Simulation summary

RbHgSbSe$_3$ [P2$_1$/c]
functional: r2SCAN+rVV10
ΔH$_f$: -0.63 eV atom⁻¹

Fe$_2$O$_3$ [C2/m]
functional: r2SCAN
ΔH$_f$: -1.65 eV atom⁻¹
experiment: Fe2O3 (trigonal, R-3c): formation enthalpy -822.2 kJ/mol (293 K)

Ta$_3$Si$_2$B$_4$ [Immm], nonmagnetic calculation
functional: PBE
ΔH$_f$: -0.58 eV atom⁻¹

CrRuRhSb [F-43m]
functional: r2SCAN
ΔH$_f$: -0.19 eV atom⁻¹

Li$_2$MnCl$_4$ [C2/m]
functional: r2SCAN
ΔH$_f$: -1.85 eV atom⁻¹

KCu$_2$MnO$_6$ [Cmcm]
functional: r2SCAN+U
ΔH$_f$: -1.19 eV atom⁻¹

PtSi$_2$As$_2$ [P2$_1$]
functional: r2SCAN+rVV10
ΔH$_f$: -0.33 eV atom⁻¹

BaNiOF$_2$ [P4/mmm]
functional: r2SCAN+U
ΔH$_f$: -2.80 eV atom⁻¹

Zr2FeCo3 [R-3m]
functional: PBE
ΔH$_f$: -0.33 eV atom⁻¹

FeCl$_2$ [R$\bar{3}$m]
functional: r2SCAN+rVV10
ΔH$_f$: -1.15 eV atom⁻¹
experiment: formation enthalpy -341.7 kJ/mol (lawrencite, 298.15 K)

WIrB$_6$ [R3m]
functional: PBE
ΔH$_f$: -0.01 eV atom⁻¹

Ba$_3$In$_2$W$_2$O$_{12}$ [P$\bar{4}$m2]
functional: r2SCAN
ΔH$_f$: -2.59 eV atom⁻¹

Y$_2$Mn$_2$O$_5$ [C2/m]
functional: r2SCAN+U
ΔH$_f$: -2.98 eV atom⁻¹

Ag$_3$Cu$_2$Au$_3$S$_4$ [R$\bar{3}$m]
functional: r2SCAN
ΔH$_f$: -0.15 eV atom⁻¹

Li$_2$CoSn [F$\bar{4}$3m]
functional: PBE
ΔH$_f$: -0.17 eV atom⁻¹

NbB [Pnma]
functional: PBE
ΔH$_f$: -0.79 eV atom⁻¹

Tl$_2$ZnCrF$_6$ [P4/mmm]
functional: r2SCAN+U
ΔH$_f$: -2.38 eV atom⁻¹

monoclinic Bi₄IrI₃ [C2/m]
functional: r2SCAN+rVV10
ΔH$_f$: -0.24 eV atom⁻¹

Na$_3$In$_2$Sn$_2$Bi [Cmcm]
functional: LDA
ΔH$_f$: -0.23 eV atom⁻¹

LiAgMg$_2$F$_6$ [Immm]
functional: r2SCAN
ΔH$_f$: -3.13 eV atom⁻¹

HoTeF [P$\bar{3}$m1]
functional: r2SCAN+rVV10
ΔH$_f$: -2.46 eV atom⁻¹

RbCuHfTe$_3$ [Cmcm], nonmagnetic calculation
functional: PBE
ΔH$_f$: -0.76 eV atom⁻¹

YbScAs [I4/mmm]
functional: r2SCAN
ΔH$_f$: -1.14 eV atom⁻¹

Cs$_2$CaF$_4$ [I4/mmm]
functional: r2SCAN0
ΔH$_f$: -3.54 eV atom⁻¹